Computed values

crystal, case, method, remark, result
clean Mo(110), "reaction Mo(C6H6)2 → C12H11Mo* + H* (by C-H scission) at a full inhibitor layer of aniline (bound by aniline → C6H6N* + ½ H2; 2.6 per nm²), less one molecule per cell,, cell footprint 1.54 nm², gas pressure set to 10 Pa", transition-state theory on rev-vdW-DF2//r2SCAN+rVV10, not checked against measurements; a structure isn't fully relaxed; with estimated vibrations, "log10 of the net turnover frequency in s⁻¹ at 150 °C, neglecting competing reactions 4.2; log10 of the net turnover frequency in s⁻¹ at 250 °C, neglecting competing reactions 4.2; log10 of the net turnover frequency in s⁻¹ at 350 °C, neglecting competing reactions 4.1"
"Al2O3 (amorphous, bare surface)", "reaction MoCl5 → MoCl4* + Cl*, cell footprint 1.11 nm², gas pressure set to 10 Pa", transition-state theory on r2SCAN+rVV10, this method missed its lab check on sticking probabilities; an upper limit; no saddle was found; one patch of a glass that a learned potential made; the adsorbed molecule has a nearly broken bond, "log10 of the net turnover frequency in s⁻¹ at 150 °C, neglecting competing reactions 4.2; log10 of the net turnover frequency in s⁻¹ at 250 °C, neglecting competing reactions 4.1; log10 of the net turnover frequency in s⁻¹ at 350 °C, neglecting competing reactions 4.1; log10 of the net turnover frequency in s⁻¹ at 450 °C, neglecting competing reactions 4.1"
bare Ru(0001), "reaction [C6H17N2Si]* + HfCp2Cl2 → Cl* + [C6H17N2Si]Hf(C5H5)2Cl* (HfCp2Cl2 = dichlorobis(cyclopentadienyl)hafnium) at a full inhibitor layer of bis(dimethylamino)dimethylsilane (bound by SiMe2(NMe2)2 → SiC6H17N2* + ½ H2; 1.9 per nm²), 1.57 nm² cell, gas at 10 Pa", transition-state theory on rev-vdW-DF2//r2SCAN+rVV10, "not checked against measurements; from a constrained structure, not a true saddle; the product can fall back, so it assumes a further step that takes 1 s; the true top may be higher; with estimated vibrations", "log10 of the net turnover frequency in s⁻¹ at 150 °C, neglecting competing reactions -19.8; log10 of the net turnover frequency in s⁻¹ at 250 °C, neglecting competing reactions -18.3; log10 of the net turnover frequency in s⁻¹ at 350 °C, neglecting competing reactions -17.7"
amorphous Si3N4 with 4.3 NH2 and 4.3 NH per 100 Å² of surface, "reaction N-H* + HfCp(NMe2)3 → N-Hf(C5H5)(NMe2)2* + HNMe2 (HfCp(NMe2)3 = (cyclopentadienyl)tris(dimethylamido)hafnium) at a full inhibitor layer of 1,2,4-triazole (bound by triazole + NH2* → C2H2N3* + NH3; 3.4 per nm²), cell footprint 1.16 nm², gas pressure set to 10 Pa", transition-state theory on rev-vdW-DF2//r2SCAN+rVV10, not checked against measurements; an unconfirmed saddle; its edge-sharing tetrahedra may be unusually reactive; one patch of a glass that a learned potential made; the separated products may be too high; the slab has a lower form; with estimated vibrations, "log10 of the net turnover frequency in s⁻¹ at 150 °C, neglecting competing reactions -3.7; log10 of the net turnover frequency in s⁻¹ at 250 °C, neglecting competing reactions -3.7; log10 of the net turnover frequency in s⁻¹ at 350 °C, neglecting competing reactions -3.7"
clean W(110), "reaction Hf(NMe2)4 → C8H23HfN4* + H* (by C-H scission; Hf(NMe2)4 = tetrakis(dimethylamido)hafnium) at a full inhibitor layer of isopropanol (bound by iPrOH → C3H7O* + ½ H2; 4.0 per nm²), less one molecule per cell,, cell footprint 1.48 nm², gas pressure set to 10 Pa", transition-state theory on r2SCAN+rVV10, "not checked against measurements; assumes that the H is carried off; from a constrained structure, not a true saddle; with estimated vibrations", "log10 of the net turnover frequency in s⁻¹ at 150 °C, neglecting competing reactions -7.8; log10 of the net turnover frequency in s⁻¹ at 250 °C, neglecting competing reactions -7.7; log10 of the net turnover frequency in s⁻¹ at 350 °C, neglecting competing reactions -7.5"
bare TiN(100), "reaction Ru(dmbd)(CO)3 → Ru(dmbd)(CO)2* + CO* (Ru(dmbd)(CO)3 = tricarbonyl(2,3-dimethylbutadiene)ruthenium) at a full inhibitor layer of acetic acid (bound by AcOH → C2H3O2* + ½ H2; 5.6 per nm²), less one molecule per cell,, 1.78 nm² cell, gas at 10 Pa", transition-state theory on r2SCAN+rVV10, "not checked against measurements; its electronic state is in doubt; no saddle was found; the product can fall back, so it assumes a further step that takes 1 s; the products lie above the transition state; with estimated vibrations", "log10 of the net turnover frequency in s⁻¹ at 150 °C, neglecting competing reactions -15.9; log10 of the net turnover frequency in s⁻¹ at 250 °C, neglecting competing reactions -16.0; log10 of the net turnover frequency in s⁻¹ at 350 °C, neglecting competing reactions -16.0"
"amorphous Si2N2O surface model with NH2, OH and NH groups at respective areal densities of 1.7, 3.4 and 3.4 nm⁻²", "reaction N-H* + Si2H6 → N-SiH3* + SiH4, cell footprint 1.18 nm², gas pressure set to 10 Pa", transition-state theory on rev-vdW-DF2//r2SCAN+rVV10, this method missed its lab check on sticking probabilities; its edge-sharing tetrahedra may be unusually reactive; one patch of a glass that a learned potential made; the slab has a lower form; with estimated vibrations, "log10 of the net turnover frequency in s⁻¹ at 150 °C, neglecting competing reactions -14.4; log10 of the net turnover frequency in s⁻¹ at 250 °C, neglecting competing reactions -11.5; log10 of the net turnover frequency in s⁻¹ at 350 °C, neglecting competing reactions -9.6; log10 of the net turnover frequency in s⁻¹ at 450 °C, neglecting competing reactions -8.1"
amorphous SiO2 film surface with an areal OH density of 4.1/nm², "reaction O-H* + Ru(tmm)(CO)3 → O-Ru(CO)3(tmm·H)* (Ru(tmm)(CO)3 = tricarbonyl(trimethylenemethane)ruthenium) at a full inhibitor layer of HCOOH (bound by HCOOH + OH* → CHO2* + H2O; 4.1 per nm²), less one molecule per cell,, cell footprint 1.45 nm², gas pressure set to 10 Pa", transition-state theory on rev-vdW-DF2//r2SCAN+rVV10, "not checked against measurements; one patch of a glass that a learned potential made; the product can fall back, so it assumes a further step that takes 1 s; the slab has a lower form; with estimated vibrations", "log10 of the net turnover frequency in s⁻¹ at 150 °C, neglecting competing reactions -16.2; log10 of the net turnover frequency in s⁻¹ at 250 °C, neglecting competing reactions -15.9; log10 of the net turnover frequency in s⁻¹ at 350 °C, neglecting competing reactions -15.6"
clean Cu(111), "reaction HfCp(NMe2)3 → C11H22HfN3* + H* (by C-H scission; HfCp(NMe2)3 = (cyclopentadienyl)tris(dimethylamido)hafnium) at a full inhibitor layer of 1-octanethiol (bound by OctSH → C8H17S* + ½ H2; 6.1 per nm²), cell footprint 1.48 nm², gas pressure set to 10 Pa", transition-state theory on rev-vdW-DF2//r2SCAN+rVV10, "not checked against measurements; a structure isn't fully relaxed; a surface atom is drawn up, over an unknown barrier; from a constrained structure, not a true saddle; its electronic state is in doubt; the final products' energy is unknown; with estimated vibrations", "log10 of the net turnover frequency in s⁻¹ at 150 °C, neglecting competing reactions -51.0; log10 of the net turnover frequency in s⁻¹ at 250 °C, neglecting competing reactions -41.7; log10 of the net turnover frequency in s⁻¹ at 350 °C, neglecting competing reactions -35.4"
amorphous HfO2 film surface with an areal OH density of 6.7/nm², "reaction O-H* + AlMe3 → O-AlMe2* + CH4 (AlMe3 = trimethylaluminium), cell footprint 1.19 nm², gas pressure set to 10 Pa", transition-state theory on ωB97M-V//r2SCAN+rVV10, r2SCAN+rVV10 missed its lab check on sticking probabilities; one patch of a glass that a learned potential made, "log10 of the net turnover frequency in s⁻¹ at 150 °C, neglecting competing reactions 4.5; log10 of the net turnover frequency in s⁻¹ at 250 °C, neglecting competing reactions 4.4; log10 of the net turnover frequency in s⁻¹ at 350 °C, neglecting competing reactions 4.4; log10 of the net turnover frequency in s⁻¹ at 450 °C, neglecting competing reactions 4.4"
clean Co(0001), "reaction Ru(EtCp)2 → Ru(EtCp)* + EtCp* (Ru(EtCp)2 = bis(ethylcyclopentadienyl)ruthenium) at a full inhibitor layer of butanethiol (bound by BuSH → C4H9S* + ½ H2; 6.1 per nm²), less one molecule per cell,, cell footprint 1.47 nm², gas pressure set to 10 Pa", transition-state theory on r2SCAN+rVV10, "not checked against measurements; a structure isn't fully relaxed; a surface atom is drawn up, over an unknown barrier; an inhibitor lifts off the surface, over an unknown barrier; from a constrained structure, not a true saddle; includes a rearrangement of the surface; the final products' energy is unknown; the inhibitors move aside, over an unknown barrier; with estimated vibrations", "log10 of the net turnover frequency in s⁻¹ at 150 °C, neglecting competing reactions -52.9; log10 of the net turnover frequency in s⁻¹ at 250 °C, neglecting competing reactions -43.0; log10 of the net turnover frequency in s⁻¹ at 350 °C, neglecting competing reactions -36.3"
amorphous TiO2 with 4.1 OH per nm², "reaction [C2H3O2]* + Hf(NMe2)4 → NMe2* + [C2H3O2]Hf(NMe2)3* (Hf(NMe2)4 = tetrakis(dimethylamido)hafnium) at a full inhibitor layer of acetic acid (bound by AcOH + OH* → C2H3O2* + H2O; 4.1 per nm²), 1.46 nm² cell, gas at 10 Pa", transition-state theory on optB88-vdW//r2SCAN+rVV10, "not checked against measurements; a higher saddle may lie on the way; an unconfirmed saddle; in the adsorbed product the ligand only bridges to the surface; one patch of a glass that a learned potential made; the product can fall back, so it assumes a further step that takes 1 s; with estimated vibrations", "log10 of the net turnover frequency in s⁻¹ at 150 °C, neglecting competing reactions -8.4; log10 of the net turnover frequency in s⁻¹ at 250 °C, neglecting competing reactions -10.3; log10 of the net turnover frequency in s⁻¹ at 350 °C, neglecting competing reactions -11.6"